Computed values

MACE-MPA-0+D3(BJ) (machine-learned potential) predicts that CdZnTe$_{2}$ (cadmium zinc telluride) (P6$_{3}$mc) has a formation energy of -0.35 eV/atom.

r²SCAN+D3(BJ) predicts that B$_{2}$NP (Amm2) has a formation energy of -0.27 eV/atom.

DFT-PBEsol predicts that Mn2Ag4GaPb (R-3m) (remark: doubtful: it includes the strain energy of another functional's geometry) has a formation energy of 0.26 eV/atom.

DFT-PBE predicts that ScInN$_{2}$ (scandium indium nitride) (R$\bar{3}$m) has a formation energy of -0.96 eV/atom.

PBE+U predicts that BaCoGe$_{2}$O$_{6}$ (C2/c) has a formation energy of -2.25 eV/atom.

DFT-PBE predicts that AlB$_{4}$P$_{5}$ (R3m) (remark: doubtful: it includes the strain energy of another functional's geometry) has a formation energy of -0.33 eV/atom.

PBE+U predicts that Eu13Mn4Hg7 (R3m) has a formation energy of -0.08 eV/atom.

SevenNet-0 (machine-learned potential) gives a two-dimensional (2D) nanosheet of Br3 Cl1 Cu1 Mg1 a formation energy of -1.07 eV/atom.

DFT-r2SCAN predicts that Cd2SSe (P3m1) has a formation energy of -0.78 eV/atom.

DFT (LDA) predicts that InGa$_{3}$Al$_{2}$N$_{6}$ (indium gallium aluminum nitride) (Cm) (remark: doubtful: it includes the strain energy of another functional's geometry) has a formation energy of -0.98 eV/atom.

WC predicts that Cu$_{4}$PbP$_{10}$ (copper lead phosphide) (R3m) (remark: doubtful: it includes the strain energy of another functional's geometry) has a formation energy of -0.14 eV/atom.

DFT (LDA) predicts that AlSb (aluminum antimonide) (Pa$\bar{3}$) (remark: doubtful: it includes the strain energy of another functional's geometry) has a formation energy of -0.06 eV/atom. When AlSb (F-43m) is measured, the formation enthalpy is -50.2 kJ/mol.

DFT-PBEsol predicts that AsAlNSb (P3m1) has a formation energy of 0.38 eV/atom.

MACE-MPA-0 (machine-learned potential) predicts that NiSb (nickel antimonide) (F$\bar{4}$3m) has a formation energy of 0.18 eV/atom. In the lab, NiSb (P63/mmc) shows a formation enthalpy of -68 kJ/mol, or -0.35 eV/atom.

LAK predicts that Zn$_{4}$SSe$_{2}$Te (Pm) (remark: doubtful: it includes the strain energy of another functional's geometry) has a formation energy of -0.83 eV/atom.

SevenNet-0 (machine-learned potential) gives HfSi$_{3}$O$_{8}$ (P$\bar{4}$m2) a formation energy of -2.95 eV/atom.

r²SCAN+D3(BJ) predicts that AgScO2 (P4/mmm) has a formation energy of -1.82 eV/atom.

DFT-PBE gives Rb$_{4}$CuAsBr$_{3}$ (P$\bar{6}$m2) a formation energy of -1.16 eV/atom.

PET-MAD-S 1.6 (machine-learned potential) predicts that intermetallic Li$_{2}$Pd (P6/mmm) has a formation energy of -0.35 eV/atom.

PBE+U predicts that Ca$_{3}$Ru$_{2}$NiO$_{9}$ (calcium ruthenium nickel oxide) (Cmcm) has a formation energy of -2.17 eV/atom.

BLYP gives CrHI (P63/mmc) (remark: doubtful: it includes the strain energy of another functional's geometry) a formation energy of 0.01 eV/atom.

rev-vdW-DF2 predicts that intermetallic ZrTaIrZn (P4mm) (remark: doubtful: it includes the strain energy of another functional's geometry) has a formation energy of -0.32 eV/atom.

DFT-PBEsol predicts that Li$_{4}$AgF$_{5}$ (lithium silver fluoride) (I4/mmm) has a formation energy of -2.41 eV/atom.

SevenNet-l3i5 (machine-learned potential) gives Co3NiAl2 (Amm2) a formation energy of -0.37 eV/atom.